{"compound": "GaCuPdBa", "space_group": "R3m", "system": "-1.5% biaxial strain in the (0001) plane", "method": "AM05", "near-Fermi-level density of states (DOS, window half-width ≈ 0.2 eV) [states/eV per atom]": 0.634, "average band velocity magnitude at E_F [10⁵ m/s]": 5.052, "⟨σ_∥⟩ (tension positive) [GPa]": -2.388}
{"compound": "Al2Mo3Hf2Ta", "space_group": "C2", "system": "on the lattice of TaNb2Mo3Al2", "method": "PBEsol", "near-Fermi-level density of states (DOS, window half-width ≈ 0.2 eV) [states/eV per atom]": 1.042}
{"compound": "MoV5", "space_group": "Cmmm", "method": "OFR2", "near-Fermi-level density of states (DOS, window half-width ≈ 0.2 eV) [states/eV per atom]": 1.420}
{"compound": "silver indium selenide", "space_group": "P3m1", "method": "PBEsol", "near-Fermi-level density of states (DOS, window half-width ≈ 0.2 eV) [states/eV per atom]": 0.181, "arithmetic mean of the Voigt and Reuss shear moduli [GPa]": 9.97, "Hill-averaged Young's modulus [GPa]": 28.08, "single-crystal elastic constant C11 [GPa]": 67.51, "single-crystal elastic constant C12 [GPa]": 51.39, "single-crystal elastic constant C13 [GPa]": 36.21}
{"compound": "WNbSSe3", "space_group": "P3m1", "system": "+0.8% biaxial strain in the (0001) plane", "method": "rVV10", "near-Fermi-level density of states (DOS, window half-width ≈ 0.2 eV) [states/eV per atom]": 0.574, "strain energy E_s [meV per atom]": 1.677, "⟨σ_∥⟩ (tension positive) [GPa]": 1.577}
{"compound": "SnHfS3Te", "space_group": "P3m1", "method": "HSE06", "near-Fermi-level density of states (DOS, window half-width ≈ 0.2 eV) [states/eV per atom]": 0.157}
{"compound": "MnGa", "space_group": "P213", "method": "HSE06", "near-Fermi-level density of states (DOS, window half-width ≈ 0.2 eV) [states/eV per atom]": 0.499, "degree of spin polarisation around E_F [%]": -64.27, "maximum local spin moment [μ_B]": 4.189}
{"compound": "ZnCu2Au", "space_group": "I-4m2", "method": "r2SCAN", "near-Fermi-level density of states (DOS, window half-width ≈ 0.2 eV) [states/eV per atom]": 0.279, "average band velocity magnitude at E_F [10⁵ m/s]": 11.73, "Drude ħω_p (rms average over x, y and z) [eV]": 8.753, "unscreened plasma energy in the basal plane [eV]": 8.464, "Drude plasma frequency for light polarized along c [eV]": 9.306, "ρ_0λ averaged over transport directions [10⁻¹⁶ Ω m²]": 7.786}
{"compound": "AgLa5", "space_group": "P4/mmm", "system": "+3% biaxial strain in the (110) plane, other dimensions held", "method": "HSE12s", "near-Fermi-level density of states (DOS, window half-width ≈ 0.2 eV) [states/eV per atom]": 1.470, "strain energy E_s [meV per atom]": 11.83, "⟨σ_∥⟩ (tension positive) [GPa]": 1.683}
{"compound": "Ga3BaSi", "space_group": "I4mm", "method": "MS0", "near-Fermi-level density of states (DOS, window half-width ≈ 0.2 eV) [states/eV per atom]": 0.195}
{"compound": "In4BPSb4", "space_group": "R3m", "method": "PBEsol", "near-Fermi-level density of states (DOS, window half-width ≈ 0.2 eV) [states/eV per atom]": 0.158}
{"compound": "CuV", "space_group": "P21/m", "method": "r2SCAN", "near-Fermi-level density of states (DOS, window half-width ≈ 0.2 eV) [states/eV per atom]": 0.868, "Drude ħω_p (rms average over x, y and z) [eV]": 5.202, "ρ_0λ averaged over transport directions [10⁻¹⁶ Ω m²]": 7.603}
{"compound": "PdTa2", "space_group": "P4/nmm", "method": "PBEsol", "near-Fermi-level density of states (DOS, window half-width ≈ 0.2 eV) [states/eV per atom]": 0.796, "arithmetic mean of the Voigt and Reuss shear moduli [GPa]": 75.77, "Hill-averaged Young's modulus [GPa]": 203.6, "single-crystal elastic constant C11 [GPa]": 283.7, "single-crystal elastic constant C12 [GPa]": 195.9, "single-crystal elastic constant C13 [GPa]": 175.1}
{"compound": "Au5La", "space_group": "P4/mmm", "method": "HSE06", "near-Fermi-level density of states (DOS, window half-width ≈ 0.2 eV) [states/eV per atom]": 0.259}
{"compound": "OsTlOCl4", "space_group": "C2/m", "method": "r2SCAN+rVV10", "near-Fermi-level density of states (DOS, window half-width ≈ 0.2 eV) [states/eV per atom]": 0.406}
{"compound": "Ru2TbB2", "space_group": "I4/mmm", "system": "-0.5% uniaxial strain along [110]", "method": "r2SCAN", "near-Fermi-level density of states (DOS, window half-width ≈ 0.2 eV) [states/eV per atom]": 1.229, "degree of spin polarisation around E_F [%]": -64.34, "maximum local spin moment [μ_B]": 5.987}
{"compound": "AlZn4Pt2Si", "space_group": "P-6m2", "method": "LDA", "near-Fermi-level density of states (DOS, window half-width ≈ 0.2 eV) [states/eV per atom]": 0.154}
{"compound": "Au4AgBa2As3", "space_group": "P-4m2", "system": "on the lattice of Ba2AgAu4Sb3", "method": "r2SCAN", "near-Fermi-level density of states (DOS, window half-width ≈ 0.2 eV) [states/eV per atom]": 0.332}
{"compound": "SrZn", "space_group": "R-3m", "method": "r2SCAN+D3(BJ)", "near-Fermi-level density of states (DOS, window half-width ≈ 0.2 eV) [states/eV per atom]": 0.846, "average band velocity magnitude at E_F [10⁵ m/s]": 4.127}
{"compound": "In3AuBa2", "space_group": "Cm", "system": "at 2 GPa", "method": "r2SCAN", "near-Fermi-level density of states (DOS, window half-width ≈ 0.2 eV) [states/eV per atom]": 0.666}
{"compound": "Ru2RhAl3", "space_group": "Cmmm", "method": "r2SCAN", "near-Fermi-level density of states (DOS, window half-width ≈ 0.2 eV) [states/eV per atom]": 0.609, "Drude ħω_p (rms average over x, y and z) [eV]": 6.357, "ρ_0λ averaged over transport directions [10⁻¹⁶ Ω m²]": 8.331}
{"compound": "Ag4NiCo", "space_group": "P4/mmm", "method": "PBEsol", "near-Fermi-level density of states (DOS, window half-width ≈ 0.2 eV) [states/eV per atom]": 0.868, "degree of spin polarisation around E_F [%]": -44.20, "arithmetic mean of the Voigt and Reuss shear moduli [GPa]": 46.79, "Hill-averaged Young's modulus [GPa]": 126.6, "single-crystal elastic constant C11 [GPa]": 229.0, "single-crystal elastic constant C12 [GPa]": 86.20}
{"compound": "SnGe", "space_group": "P-6m2", "system": "+1.5% uniaxial strain along [0001], other dimensions held", "method": "HSE06", "near-Fermi-level density of states (DOS, window half-width ≈ 0.2 eV) [states/eV per atom]": 0.012}
{"compound": "Cu2InCoSe4", "space_group": "I-42m", "method": "PBEsol", "near-Fermi-level density of states (DOS, window half-width ≈ 0.2 eV) [states/eV per atom]": 0.475, "degree of spin polarisation around E_F [%]": 20.93, "arithmetic mean of the Voigt and Reuss shear moduli [GPa]": 20.03, "Hill-averaged Young's modulus [GPa]": 54.96, "single-crystal elastic constant C11 [GPa]": 90.07, "single-crystal elastic constant C12 [GPa]": 67.07}